{"compound": "solid Zr(C5Me5)(BH4)2Cl", "system": "molecular crystal, space group P21/c, 4 formula units per primitive cell", "method": "rev-vdW-DF2", "remark": "this method missed its lab check on differences between like compounds; this functional's sublimation energies depend on the pseudopotentials", "energy of sublimation in the static-lattice approximation [kJ/mol]": 111.3, "enthalpy of sublimation at 298 K, estimated as the static sublimation energy minus 2RT [kJ/mol]": 106.3, "E(unrelaxed isolated molecule) − E(crystal per molecule) [kJ/mol]": 113.4, "ΔE_relax (isolated molecule, crystal geometry → optimized geometry) [kJ/mol]": -2.1}